Calculated properties

HSE06 hybrid DFT run on monoclinic GaAlO3 (C2/m), Al 2p3/2 core level finished: core-electron binding energy (CEBE) measured from the VB top = 71.21 eV